According to r2SCAN+rVV10, rock salt Zn0.67Mg0.33O with uncompensated vacancies on 2.08% of the O sites (stress-free, one quasi-random Zn32Mg16O47 cell) (remark: this method missed its lab check) has an energy relative to the wurtzite phase of 30.1 meV per formula unit.
According to LDA, h-BN-like GaN with 33.3% Sc substitution on the cation sublattice, layers constrained to be planar (stress-free, one quasi-random Ga32Sc16N48 cell) (remark: not checked against measurements) has an energy relative to the wurtzite phase of 180.8 meV per formula unit.
At the HSE06 on r2SCAN+rVV10 geometries level, rock salt AlN with Mg on 12.5% of the cation sites and Sn on 12.5% of the cation sites (stress-free, one quasi-random Al36Mg6Sn6N48 cell) (remark: the same calculation in r2SCAN+rVV10 missed its lab check) shows an energy relative to the wurtzite phase of 295.9 meV per formula unit.
At the HSE06 on r2SCAN+rVV10 geometries level, sphalerite-type AlN with Sc occupying 25% of the cation sublattice (stress-free, one quasi-random Al36Sc12N48 cell) (remark: not checked against measurements) shows an energy relative to the wurtzite phase of 35.5 meV per formula unit.